{"compound": "hydroxyl-terminated bixbyite In2O3(111) with 3.4 bridging OH groups per square nanometer", "system": "surface In atom (bonded to 5 O; 1.5 Å below the adsorbate-free surface's top heavy atom) beside the adsorbed product of the step O-ZnEt* + H2O → O-Zn(OH)* + C2H6 (earlier: ZnEt2 binds at O-H and loses Et as C2H6), surface concentration Γ = 0.56 nm⁻²", "method": "r2SCAN ΔSCF on r2SCAN+rVV10 geometries", "remark": "its lab check passed, but had no case like this; the product may have lower forms", "core-level In 3d5/2 binding-energy shift (relative to the substrate's own line) [eV]": 0.52, "initial-state part of the In 3d5/2 shift (relative to the substrate's own line) [eV]": 0.49, "final-state (screening) part of the In 3d5/2 shift (relative to the substrate's own line) [eV]": 0.03}
{"compound": "bare InAs(110)", "system": "In atom (in C2H6In; bonded to 2 C, and to As of the surface) of the adsorbed product of the step InMe3 → InMe2* + Me*, coverage 0.64 per nm²", "method": "PBEsol ΔSCF on r2SCAN+rVV10 geometries", "remark": "its lab check passed, but had no case like this; the product may have lower forms", "core-level In 3d5/2 binding-energy shift (relative to the substrate's own line) [eV]": 0.57}